Calculated properties

With ωB97M-V/C-PCM//B3LYP-D4, we obtain for the aqueous cleavage of the Si-As bond of SiH2(OH)-AsH2 (a cluster model of arsenic-doped silicon) by F⁻ (3 extra explicit H2O, [etchant] = 1 M, associative pathway) (remark: this method missed its lab check; the change with temperature is unreliable) a log10 of the Eyring rate constant per bond (s⁻¹) at 80 °C and 1 M etchant of 5.9.
With r2SCAN with half a core hole, we obtain for the O atom (of those within 4 Å) whose 1s level changes most at an O vacancy (charge 0) in amorphous In-Zn oxide (In:Zn = 1:3) (remark: such values missed their lab check; a learned potential made the glass; most sites may ionize in a larger cell; some sites aren't minima in HSE06; some sites include a lasting rearrangement of the glass) a 1σ dispersion of the change in X-ray absorption centroid position at the oxygen K edge over 16 sites of 0.15 eV, an O K-edge XAS center-of-mass shift vs. the same atom with no defect (avg. of the 3 sites with 3 O–In and 1 O–Zn bonds) of -0.12 eV, an O K-edge XAS center-of-mass shift vs. the same atom with no defect (avg. of the 8 sites with 1 O–In and 3 O–Zn bonds) of -0.11 eV and a shift of the centroid of the O K-edge absorption (relative to the same atom without the defect, mean over the 3 sites where it's bonded to 4 Zn) of -0.06 eV.